{"formula": "V4AlSe8", "sg": "F-43m", "xc": "r²SCAN", "remark": "doubtful: it includes the strain energy of another functional's geometry", "formation energy [eV/atom]": -1.0}
{"formula": "Pt3Pd4NiSi8", "sg": "Pm", "case": "under uniaxial strain of +3% in the [100] direction", "xc": "LDA", "lattice constant a [Å]": 5.657, "lattice constant b [Å]": 3.434, "lattice constant c [Å]": 11.79, "density [g/cm³]": 9.384, "mean distance to the nearest neighbour [Å]": 2.397, "shortest distance from Pt to its first shell of neighbours [Å]": 2.373}
{"formula": "InBiSe", "sg": "P3m1", "xc": "LDA", "calculated band gap [eV]": 0.0}
{"formula": "Cu2PtNi", "sg": "Cmmm", "xc": "GGA-PBE", "volume [Å³/atom]": 13}
{"formula": "TiPt2Pd", "sg": "P4mm", "xc": "SCAN", "calculated band gap [eV]": 0.0}
{"formula": "PtPdMn2", "sg": "C2/m", "xc": "WC", "remark": "not the ground state", "magnetic moment [μB/atom]": 2.0}
{"formula": "2H-AlN", "case": "under uniaxial strain of -0.8% in the [0001] direction", "xc": "PBEsol+D3", "lowest optical phonon at the zone centre (negative if imaginary) [cm⁻¹]": 239.1}
{"formula": "chalcopyrite ZnGeAs2", "sg": "I-42d", "case": "-1.5% biaxial strain in the (110) plane, other dimensions held", "xc": "GGA-PBEsol", "electron effective mass [m_e]": 0.03}
{"formula": "Ca3ZnO4", "sg": "Pm-3m", "xc": "rigid-ion Morse (force field)", "lowest optical phonon at the zone centre (negative if imaginary) [cm⁻¹]": -187.4}
{"formula": "Al2PAs", "sg": "R3m", "case": "+1.5% uniaxial strain along [0001]", "xc": "GGA-PBE", "electron effective mass [m_e]": 0.33}
{"formula": "3R-MoS2", "sg": "R3m", "case": "strained +1.5% in shear between [0001] and [11-20]", "xc": "LDA", "remark": "doubtful: the result may have an error that comes from the set-up or the analysis", "electron effective mass [m_e]": 0.58, "expt.": "MoS2 (P63/mmc): electron mass 0.85 m_e (approximate, electron-doped surface layer, density of order 1e13 cm-2, ARPES)"}
{"formula": "Pb7S5Te2", "sg": "C2/m", "case": "-1.5% uniaxial strain along [010]", "xc": "GGA-PBEsol", "longest distance from S to its first shell of neighbours [Å]": 3.083, "mean transverse strain [%]": 0.490}